Relaxed structures from a DFT study of Al(C2H5)3Cl adsorbed on Al-terminated NiAl(100)

They can include metastable forms and reference structures, such as a clean host or a free molecule. Learned potentials proposed many of the starting structures, and made any amorphous part.

A slab (Al49C6ClH15Ni36), relaxed in rev-vdW-DF2 with the first 48 atoms held:
107
Lattice="10.3862 0 0 -3.9947 9.5872 0 0 0 30" pbc="T T F"
Al 1.997 0.4 6
Al 5.992 1.198 6
Al -0.399 1.997 6
Al 3.595 2.796 6
Al 7.59 3.595 6
Al 1.198 4.394 6
Al 5.193 5.193 6
Al -1.198 5.992 6
Al 2.796 6.791 6
Al 6.791 7.59 6
Al 0.399 8.389 6
Al 4.394 9.188 6
Ni 0 0 7.44
Ni 3.995 0.799 7.44
Ni 7.989 1.598 7.44
Ni 1.598 2.397 7.44
Ni 5.593 3.196 7.44
Ni -0.799 3.995 7.44
Ni 3.196 4.794 7.44
Ni 7.19 5.593 7.44
Ni 0.799 6.392 7.44
Ni 4.794 7.19 7.44
Ni -1.598 7.989 7.44
Ni 2.397 8.788 7.44
Al 1.997 0.4 8.881
Al 5.992 1.198 8.881
Al -0.399 1.997 8.881
Al 3.595 2.796 8.881
Al 7.59 3.595 8.881
Al 1.198 4.394 8.881
Al 5.193 5.193 8.881
Al -1.198 5.992 8.881
Al 2.796 6.791 8.881
Al 6.791 7.59 8.881
Al 0.399 8.389 8.881
Al 4.394 9.188 8.881
Ni 0 0 10.321
Ni 3.995 0.799 10.321
Ni 7.989 1.598 10.321
Ni 1.598 2.397 10.321
Ni 5.593 3.196 10.321
Ni -0.799 3.995 10.321
Ni 3.196 4.794 10.321
Ni 7.19 5.593 10.321
Ni 0.799 6.392 10.321
Ni 4.794 7.19 10.321
Ni -1.598 7.989 10.321
Ni 2.397 8.788 10.321
Al 6 1.193 11.743
Al 3.597 2.795 11.733
Al 1.989 0.37 11.775
Al -0.4 1.993 11.781
Al 7.597 3.625 11.776
Al 1.185 4.403 11.761
Al 5.217 5.212 11.775
Al -1.205 5.997 11.796
Al 2.8 6.793 11.781
Al 6.793 7.589 11.808
Al 0.374 8.371 11.777
Al 4.403 9.182 11.771
Ni 4.01 0.822 13.177
Ni 7.973 1.624 13.202
Ni 1.626 2.389 13.169
Ni 5.577 3.172 13.178
Ni 3.213 4.77 13.168
Ni 2.366 8.793 13.202
Ni -0.786 4.002 13.315
Ni 0.797 6.378 13.315
Ni 4.81 7.199 13.329
Ni 6.391 9.568 13.33
Ni 7.203 5.648 13.389
Ni -1.644 7.956 13.389
Al 2.04 0.458 14.595
Al 5.979 1.207 14.618
Al -0.385 1.998 14.627
Al 3.607 2.788 14.616
Al 7.549 3.573 14.595
Al 1.274 4.344 14.584
Al 5.155 5.131 14.595
Al 2.801 6.778 14.627
Al 0.404 8.436 14.595
Al 4.319 9.238 14.573
Al -1.158 5.965 14.685
Al 6.732 7.629 14.79
H 6.776 6.469 16.915
C 6.806 7.576 16.867
H -2.571 8.032 16.917
Cl -0.828 5.753 17.091
H 4.733 7.886 17.428
H 5.717 9.367 17.43
C 5.726 8.293 17.676
H 7.04 3.807 17.845
H -0.055 8.86 17.846
H 2.458 0.238 17.945
H 5.56 4.776 17.917
C 6.337 4.298 18.539
Al -2.325 6.74 18.558
C -0.78 9.298 18.553
H 5.839 8.217 18.774
H 3.752 0.486 19.124
H 5.834 3.498 19.106
C 7.047 5.309 19.45
C -1.411 8.231 19.459
H 7.765 4.781 20.105
H 6.32 5.773 20.141
H -0.632 7.778 20.1
H -2.121 8.703 20.163

A slab (Al49C6ClH15Ni36), relaxed in rev-vdW-DF2 with the first 48 atoms held:
107
Lattice="10.3862 0 0 -3.9947 9.5872 0 0 0 30" pbc="T T F"
Al 1.997 0.4 6
Al 5.992 1.198 6
Al -0.399 1.997 6
Al 3.595 2.796 6
Al 7.59 3.595 6
Al 1.198 4.394 6
Al 5.193 5.193 6
Al -1.198 5.992 6
Al 2.796 6.791 6
Al 6.791 7.59 6
Al 0.399 8.389 6
Al 4.394 9.188 6
Ni 0 0 7.44
Ni 3.995 0.799 7.44
Ni 7.989 1.598 7.44
Ni 1.598 2.397 7.44
Ni 5.593 3.196 7.44
Ni -0.799 3.995 7.44
Ni 3.196 4.794 7.44
Ni 7.19 5.593 7.44
Ni 0.799 6.392 7.44
Ni 4.794 7.19 7.44
Ni -1.598 7.989 7.44
Ni 2.397 8.788 7.44
Al 1.997 0.4 8.881
Al 5.992 1.198 8.881
Al -0.399 1.997 8.881
Al 3.595 2.796 8.881
Al 7.59 3.595 8.881
Al 1.198 4.394 8.881
Al 5.193 5.193 8.881
Al -1.198 5.992 8.881
Al 2.796 6.791 8.881
Al 6.791 7.59 8.881
Al 0.399 8.389 8.881
Al 4.394 9.188 8.881
Ni 0 0 10.321
Ni 3.995 0.799 10.321
Ni 7.989 1.598 10.321
Ni 1.598 2.397 10.321
Ni 5.593 3.196 10.321
Ni -0.799 3.995 10.321
Ni 3.196 4.794 10.321
Ni 7.19 5.593 10.321
Ni 0.799 6.392 10.321
Ni 4.794 7.19 10.321
Ni -1.598 7.989 10.321
Ni 2.397 8.788 10.321
Al 5.993 1.198 11.733
Al 4.402 9.182 11.743
Al 1.997 0.396 11.781
Al -0.392 2.028 11.777
Al 3.582 2.805 11.761
Al 7.614 3.614 11.775
Al 1.191 4.399 11.796
Al 5.196 5.195 11.781
Al -1.197 5.991 11.808
Al 2.771 6.773 11.777
Al 6.799 7.585 11.771
Al 0.391 8.36 11.775
Ni 10.369 0.027 13.202
Ni 4.023 0.792 13.169
Ni 7.974 1.574 13.178
Ni 5.609 3.173 13.169
Ni 4.762 7.196 13.202
Ni 2.412 8.811 13.178
Ni 1.609 2.405 13.316
Ni 3.193 4.78 13.317
Ni 7.206 5.601 13.328
Ni -1.6 7.972 13.328
Ni -0.786 4.051 13.389
Ni 0.752 6.358 13.389
Al 2.011 0.401 14.627
Al 6.004 1.19 14.616
Al -0.442 1.975 14.596
Al 3.67 2.747 14.585
Al 7.551 3.534 14.594
Al 5.197 5.18 14.627
Al 2.8 6.839 14.596
Al 6.715 7.641 14.572
Al 0.441 8.448 14.594
Al 4.381 9.197 14.618
Al 1.238 4.368 14.687
Al -1.259 6.033 14.788
H -1.221 4.88 16.915
C -1.188 5.986 16.865
H -0.178 6.44 16.914
Cl 1.554 4.153 17.096
H 7.124 6.303 17.422
H -2.273 7.782 17.422
C -2.267 6.708 17.67
H 9.337 2.25 17.837
H 2.314 7.288 17.833
H 7.886 3.26 17.948
H 0.827 8.243 17.953
C 8.662 2.754 18.549
Al 0.061 5.152 18.559
C 1.594 7.718 18.55
H -2.157 6.634 18.769
H 8.148 1.961 19.118
H 2.132 8.494 19.119
C -0.969 3.735 19.456
C 0.98 6.642 19.457
H -0.252 3.18 20.09
H 1.77 6.189 20.085
H -1.669 4.21 20.167
H 0.277 7.106 20.172

A slab (Al49C6ClH15Ni36), relaxed in rev-vdW-DF2 with the first 48 atoms held:
107
Lattice="10.3862 0 0 -3.9947 9.5872 0 0 0 30" pbc="T T F"
Al 1.997 0.4 6
Al 5.992 1.198 6
Al -0.399 1.997 6
Al 3.595 2.796 6
Al 7.59 3.595 6
Al 1.198 4.394 6
Al 5.193 5.193 6
Al -1.198 5.992 6
Al 2.796 6.791 6
Al 6.791 7.59 6
Al 0.399 8.389 6
Al 4.394 9.188 6
Ni 0 0 7.44
Ni 3.995 0.799 7.44
Ni 7.989 1.598 7.44
Ni 1.598 2.397 7.44
Ni 5.593 3.196 7.44
Ni -0.799 3.995 7.44
Ni 3.196 4.794 7.44
Ni 7.19 5.593 7.44
Ni 0.799 6.392 7.44
Ni 4.794 7.19 7.44
Ni -1.598 7.989 7.44
Ni 2.397 8.788 7.44
Al 1.997 0.4 8.881
Al 5.992 1.198 8.881
Al -0.399 1.997 8.881
Al 3.595 2.796 8.881
Al 7.59 3.595 8.881
Al 1.198 4.394 8.881
Al 5.193 5.193 8.881
Al -1.198 5.992 8.881
Al 2.796 6.791 8.881
Al 6.791 7.59 8.881
Al 0.399 8.389 8.881
Al 4.394 9.188 8.881
Ni 0 0 10.321
Ni 3.995 0.799 10.321
Ni 7.989 1.598 10.321
Ni 1.598 2.397 10.321
Ni 5.593 3.196 10.321
Ni -0.799 3.995 10.321
Ni 3.196 4.794 10.321
Ni 7.19 5.593 10.321
Ni 0.799 6.392 10.321
Ni 4.794 7.19 10.321
Ni -1.598 7.989 10.321
Ni 2.397 8.788 10.321
Al -1.196 5.992 11.731
Al 6.781 7.597 11.741
Al 2.02 0.418 11.776
Al 5.99 1.197 11.805
Al -0.403 1.996 11.783
Al 3.6 2.792 11.793
Al 7.567 3.577 11.775
Al 1.212 4.387 11.764
Al 5.186 5.163 11.778
Al 2.798 6.794 11.782
Al 0.408 8.417 11.775
Al 4.386 9.192 11.771
Ni -0.817 4.022 13.173
Ni 7.207 5.62 13.164
Ni 0.77 6.405 13.178
Ni 4.816 7.158 13.212
Ni -1.613 7.966 13.167
Ni -3.963 9.58 13.206
Ni 7.968 1.595 13.325
Ni 1.602 2.404 13.318
Ni 3.193 4.786 13.312
Ni 2.393 8.798 13.325
Ni 4.032 0.833 13.376
Ni 5.579 3.137 13.376
Al 1.994 0.344 14.603
Al -0.408 2.012 14.625
Al 7.622 3.665 14.598
Al 1.129 4.443 14.579
Al 5.247 5.207 14.611
Al -1.213 6.003 14.612
Al 2.785 6.786 14.628
Al 6.808 7.579 14.617
Al 0.35 8.338 14.607
Al 4.465 9.14 14.563
Al 3.558 2.825 14.679
Al 6.044 1.149 14.776
C 6.021 1.243 16.844
H 6.135 2.349 16.84
H 4.989 0.866 16.97
Cl 3.184 2.972 17.07
H 8.089 0.831 17.365
H 3.025 8.999 17.433
C 7.08 0.491 17.647
H 7.878 3.526 17.97
H 5.67 4.776 18.194
H 2.844 0.006 18.262
Al 4.916 2.376 18.489
H 0.402 8.771 18.489
H 6.996 0.605 18.744
C 7.483 3.848 18.949
C 5.951 3.996 18.926
C -0.383 9.342 19.013
H 7.984 4.799 19.188
C 4.174 1.011 19.696
H 7.817 3.106 19.692
H -0.851 8.649 19.731
H 5.598 4.372 19.904
H 3.375 1.51 20.276
H 4.937 0.729 20.444

A slab (Al49C6ClH15Ni36), relaxed in rev-vdW-DF2 with the first 48 atoms held:
107
Lattice="10.3862 0 0 -3.9947 9.5872 0 0 0 30" pbc="T T F"
Al 1.997 0.4 6
Al 5.992 1.198 6
Al -0.399 1.997 6
Al 3.595 2.796 6
Al 7.59 3.595 6
Al 1.198 4.394 6
Al 5.193 5.193 6
Al -1.198 5.992 6
Al 2.796 6.791 6
Al 6.791 7.59 6
Al 0.399 8.389 6
Al 4.394 9.188 6
Ni 0 0 7.44
Ni 3.995 0.799 7.44
Ni 7.989 1.598 7.44
Ni 1.598 2.397 7.44
Ni 5.593 3.196 7.44
Ni -0.799 3.995 7.44
Ni 3.196 4.794 7.44
Ni 7.19 5.593 7.44
Ni 0.799 6.392 7.44
Ni 4.794 7.19 7.44
Ni -1.598 7.989 7.44
Ni 2.397 8.788 7.44
Al 1.997 0.4 8.881
Al 5.992 1.198 8.881
Al -0.399 1.997 8.881
Al 3.595 2.796 8.881
Al 7.59 3.595 8.881
Al 1.198 4.394 8.881
Al 5.193 5.193 8.881
Al -1.198 5.992 8.881
Al 2.796 6.791 8.881
Al 6.791 7.59 8.881
Al 0.399 8.389 8.881
Al 4.394 9.188 8.881
Ni 0 0 10.321
Ni 3.995 0.799 10.321
Ni 7.989 1.598 10.321
Ni 1.598 2.397 10.321
Ni 5.593 3.196 10.321
Ni -0.799 3.995 10.321
Ni 3.196 4.794 10.321
Ni 7.19 5.593 10.321
Ni 0.799 6.392 10.321
Ni 4.794 7.19 10.321
Ni -1.598 7.989 10.321
Ni 2.397 8.788 10.321
Al -0.406 1.997 11.74
Al 7.578 3.594 11.748
Al 2.016 0.397 11.761
Al 5.983 1.177 11.776
Al 3.598 2.794 11.786
Al 1.21 4.421 11.778
Al 5.181 5.189 11.772
Al -1.177 6.008 11.767
Al 2.793 6.791 11.796
Al 6.794 7.59 11.771
Al 0.41 8.387 11.796
Al 4.369 9.176 11.772
Ni 0.001 0.019 13.151
Ni 7.986 1.624 13.228
Ni 1.564 2.415 13.201
Ni 5.605 3.182 13.246
Ni -0.809 3.973 13.165
Ni 7.207 5.593 13.182
Ni 3.982 0.774 13.328
Ni 3.207 4.786 13.338
Ni 4.803 7.173 13.294
Ni -1.584 7.994 13.314
Ni 0.81 6.428 13.363
Ni 2.383 8.749 13.42
Al 1.92 0.437 14.582
Al 6.014 1.224 14.585
Al -0.415 2.005 14.615
Al 3.573 2.779 14.63
Al 7.612 3.614 14.615
Al 1.149 4.365 14.616
Al 5.267 5.164 14.606
Al -1.22 5.931 14.588
Al 6.797 7.601 14.626
Al 4.463 9.229 14.565
Al 2.845 6.752 14.671
Al 0.356 8.401 14.711
H 2.043 6.592 16.612
H 3.65 7.527 16.569
H 6.299 0.823 16.73
Cl -0.078 8.399 17.007
C 2.923 6.966 17.198
H 4.004 5.034 17.287
C 6.512 0.722 17.832
H 7.603 0.891 17.902
C 3.6 5.822 17.951
H 6.02 2.832 18.254
Al 1.973 8.435 18.252
H 4.656 1.71 18.45
C 5.746 1.815 18.584
H 2.893 5.333 18.638
H 4.441 6.199 18.553
H 5.945 1.76 19.666
H 1.001 6.936 20.099
C 1.436 7.951 20.088
H 0.619 8.623 20.411
H 3.414 7.337 20.833
C 2.601 8.033 21.092
H 3.042 9.042 21.124
H 2.288 7.789 22.121

A slab (Al49C6ClH15Ni36), relaxed in rev-vdW-DF2 with the first 48 atoms held:
107
Lattice="10.3862 0 0 -3.9947 9.5872 0 0 0 30" pbc="T T F"
Al 1.997 0.4 6
Al 5.992 1.198 6
Al -0.399 1.997 6
Al 3.595 2.796 6
Al 7.59 3.595 6
Al 1.198 4.394 6
Al 5.193 5.193 6
Al -1.198 5.992 6
Al 2.796 6.791 6
Al 6.791 7.59 6
Al 0.399 8.389 6
Al 4.394 9.188 6
Ni 0 0 7.44
Ni 3.995 0.799 7.44
Ni 7.989 1.598 7.44
Ni 1.598 2.397 7.44
Ni 5.593 3.196 7.44
Ni -0.799 3.995 7.44
Ni 3.196 4.794 7.44
Ni 7.19 5.593 7.44
Ni 0.799 6.392 7.44
Ni 4.794 7.19 7.44
Ni -1.598 7.989 7.44
Ni 2.397 8.788 7.44
Al 1.997 0.4 8.881
Al 5.992 1.198 8.881
Al -0.399 1.997 8.881
Al 3.595 2.796 8.881
Al 7.59 3.595 8.881
Al 1.198 4.394 8.881
Al 5.193 5.193 8.881
Al -1.198 5.992 8.881
Al 2.796 6.791 8.881
Al 6.791 7.59 8.881
Al 0.399 8.389 8.881
Al 4.394 9.188 8.881
Ni 0 0 10.321
Ni 3.995 0.799 10.321
Ni 7.989 1.598 10.321
Ni 1.598 2.397 10.321
Ni 5.593 3.196 10.321
Ni -0.799 3.995 10.321
Ni 3.196 4.794 10.321
Ni 7.19 5.593 10.321
Ni 0.799 6.392 10.321
Ni 4.794 7.19 10.321
Ni -1.598 7.989 10.321
Ni 2.397 8.788 10.321
Al 1.995 0.422 11.782
Al 6.012 1.209 11.76
Al -0.39 2.01 11.783
Al 3.584 2.791 11.786
Al 7.614 3.602 11.783
Al 1.195 4.385 11.794
Al 5.17 5.178 11.761
Al -1.196 5.977 11.784
Al 2.784 6.773 11.756
Al 6.791 7.614 11.758
Al 0.394 8.362 11.763
Al 4.402 9.202 11.756
Ni 4.053 0.756 13.213
Ni 5.614 3.195 13.224
Ni 7.129 5.631 13.201
Ni 4.795 7.184 13.167
Ni -1.612 8.002 13.217
Ni 2.386 8.787 13.17
Ni -0.006 0.032 13.294
Ni 8.021 1.609 13.291
Ni 3.167 4.777 13.304
Ni 0.797 6.347 13.305
Ni 1.569 2.436 13.373
Ni -0.739 3.983 13.374
Al 2.052 0.396 14.599
Al 6.024 1.185 14.619
Al 3.653 2.745 14.602
Al 7.575 3.651 14.605
Al 5.17 5.198 14.622
Al -1.27 6.024 14.599
Al 2.829 6.841 14.559
Al 6.763 7.611 14.62
Al 0.408 8.359 14.62
Al 4.359 9.141 14.573
Al -0.42 1.969 14.678
Al 1.246 4.44 14.777
C 1.171 4.412 16.846
H 0.067 4.541 16.854
H 1.533 3.371 16.956
Cl -0.596 1.602 17.07
H 3.025 5.369 17.431
H 1.628 6.467 17.383
C 1.949 5.448 17.653
H -1.067 6.281 17.994
H 2.376 1.181 18.214
H 8.045 4.093 18.279
H 3.234 2.717 18.429
Al 0.056 3.306 18.499
H 1.841 5.357 18.75
C 2.659 1.941 18.962
C -1.533 4.369 18.982
C -1.361 5.898 18.986
H -2.297 6.415 19.253
H 3.357 1.457 19.663
C 1.429 2.526 19.673
H -0.591 6.228 19.701
H 8.505 4.03 19.974
H 0.925 1.734 20.258
H 1.742 3.277 20.42
